{"formula": "(111) surface of iridium with 25% of its fcc hollows occupied by oxygen in a 2×2 superstructure", "case": "surface Ir atom (bonded to 9 Ir, and to N of the adsorbate; 1.0 Å below the adsorbate-free surface's top heavy atom; one of 2 alike) beside intact adsorbed Sn(NMe2)4, at a coverage of 0.98/nm²", "xc": "PBEsol ΔSCF on r2SCAN+rVV10 geometries", "remark": "its lab check passed, but had no case like this; partly dissociated, with a bond stretched by over 18%", "binding energy of the Ir 4f7/2 photoemission line (zero at the Fermi level, calibrated using one measured line) [eV]": 60.47, "ΔBE(Ir 4f7/2) vs. the substrate peak [eV]": -0.34}